DFT results

Calculations on Y8Ge5Bi (space group I-4) with r2SCAN meta-GGA yield a mean Bader charge (Y) of 1.59 e, a mean Bader charge (Ge) of -2.18 e and a mean Bader charge (Bi) of -1.80 e.